First-principles data

At the r²SCAN level, Ag$_6$PdZn$_{10}$ in P$\bar{3}$1m shows a resistivity × MFP, worst axis of 16.6 ×10⁻¹⁶ Ω m².